First-principles data

At the ωB97M-V//PBE0-D3(BJ) level, the gas-phase reaction Se(SiH3)Cl → SeCl + SiH3 shows a bond dissociation enthalpy (BDE) at 298 K of 294.3 kJ/mol, a Δ$_r$G (298 K, 1 bar) of 252 kJ/mol, a Δ$_r$G (500 K, 1 bar) of 223 kJ/mol and a Δ$_r$G (700 K, 1 bar) of 195 kJ/mol.
At the CCSD(T)//PBE0-D3(BJ) level, the gas-phase reaction Ru(PhEt)(C4H6) → Ru(C4H6) + PhEt (C4H6: butadiene, PhEt: ethylbenzene) (remark: not checked against measurements) shows a bond dissociation enthalpy (BDE) at 298 K of 337.1 kJ/mol.
According to ωB97M-V//PBE0-D3(BJ), the gas-phase reaction RhCl(cod) → Rh(cod) + Cl (cod: 1,5-cyclooctadiene) (remark: not checked against measurements) has a bond dissociation enthalpy (BDE) at 298 K of 395.7 kJ/mol, a Δ$_r$G (298 K, 1 bar) of 356 kJ/mol, a Δ$_r$G (500 K, 1 bar) of 327 kJ/mol and a Δ$_r$G (700 K, 1 bar) of 298 kJ/mol.
According to ωB97M(2)//PBE0-D3(BJ), the gas-phase reaction GaMe2(iPr-amd) → GaMe2 + iPr-amd (iPr-amd: N,N'-diisopropylacetamidinato) (remark: not checked against measurements) has a bond dissociation enthalpy (BDE) at 298 K of 425.7 kJ/mol.
According to ωB97M-V//PBE0-D3(BJ), the gas-phase reaction InCl2(OAc) → InCl2 + OAc (remark: not checked against measurements) has a bond dissociation enthalpy (BDE) at 298 K of 402.7 kJ/mol, a Δ$_r$G (298 K, 1 bar) of 347 kJ/mol, a Δ$_r$G (500 K, 1 bar) of 307 kJ/mol and a Δ$_r$G (700 K, 1 bar) of 268 kJ/mol.
According to r2SCAN-D4//PBE0-D3(BJ), the gas-phase reaction BiH2Ph → BiH2 + Ph (remark: not checked against measurements) has a bond dissociation enthalpy (BDE) at 298 K of 218.3 kJ/mol.
According to r2SCAN-D4//PBE0-D3(BJ), the gas-phase reaction V(NMe2)4 → V(NMe2)3 + NMe2 (remark: not checked against measurements) has a bond dissociation enthalpy (BDE) at 298 K of 295.8 kJ/mol.
According to PBE0-D3(BJ), the gas-phase reaction AlMe3(SMe2) → AlMe3 + Me2S (remark: this method missed its lab check) has a bond dissociation enthalpy (BDE) at 298 K of 76.2 kJ/mol and an entropy of reaction at 298 K and 1 bar of 155 J/(mol K).
According to CCSD(T)//PBE0-D3(BJ), the gas-phase reaction MnCp(CO)2(PMe3) → MnCp(CO)2 + PMe3 (remark: a ground state's spin is unsure) has a bond dissociation enthalpy (BDE) at 298 K of 241.4 kJ/mol.
At the CCSD(T)//PBE0-D3(BJ) level, the gas-phase reaction CH2Br2 → CHBr2 + H shows a bond dissociation enthalpy (BDE) at 298 K of 407.5 kJ/mol.
According to CCSD(T)//PBE0-D3(BJ), the gas-phase reaction YCl2(OMe) → YCl2 + OMe (remark: not checked against measurements) has a bond dissociation enthalpy (BDE) at 298 K of 495.9 kJ/mol.
At the ωB97M-V//PBE0-D3(BJ) level, the gas-phase reaction YCp3(py) → YCp3 + pyridine (py: pyridine) (remark: not checked against measurements) shows a bond dissociation enthalpy (BDE) at 298 K of 75.0 kJ/mol, a Δ$_r$G (298 K, 1 bar) of 28 kJ/mol, a Δ$_r$G (500 K, 1 bar) of -6 kJ/mol and a Δ$_r$G (700 K, 1 bar) of -39 kJ/mol.
At the r2SCAN-D4//PBE0-D3(BJ) level, the gas-phase reaction InCl2(OPh) → InCl2 + OPh (remark: not checked against measurements) shows a bond dissociation enthalpy (BDE) at 298 K of 198.3 kJ/mol.
At the CCSD(T)//PBE0-D3(BJ) level, the gas-phase reaction RuCp(SiH3)(CO)2 → RuCp(CO)2 + SiH3 (remark: not checked against measurements) shows a bond dissociation enthalpy (BDE) at 298 K of 312.8 kJ/mol.
At the ωB97M-V//PBE0-D3(BJ) level, the gas-phase reaction YCp2(nPr) → YCp2 + nPr (remark: not checked against measurements) shows a bond dissociation enthalpy (BDE) at 298 K of 291.1 kJ/mol, a Δ$_r$G (298 K, 1 bar) of 232 kJ/mol, a Δ$_r$G (500 K, 1 bar) of 190 kJ/mol and a Δ$_r$G (700 K, 1 bar) of 149 kJ/mol.
According to ωB97M(2)//PBE0-D3(BJ), the gas-phase reaction Pt(EtCp)Me3 → Pt(EtCp)Me2 + Me (remark: not checked against measurements) has a bond dissociation enthalpy (BDE) at 298 K of 230.4 kJ/mol.